Simulation summary

Task: estimate the r2SCAN (Freysoldt) result for Al–V_O pair (threefold O site) in polar-phase HfO2 for Δμ(O) = −2 eV (remark: Fermi level 2 eV below the conduction edge).
Answer: formation energy 3.78 eV